With r²SCAN, we obtain for Ag<sub>4</sub>Zr<sub>3</sub> [No. 139] a formation energy of -0.10 eV per atom.

With r2SCAN+rVV10, we obtain for TlHgAc [No. 194] a formation energy of -0.53 eV per atom.